formula & space group & method & me* [m_0] \\
\hline
orthorhombic Na2GeBr2Cl2 & #65 & DFT (PBEsol) & 0.51 \\
orthorhombic Cs2SeS2 & #36 & DFT-LDA & 0.53 \\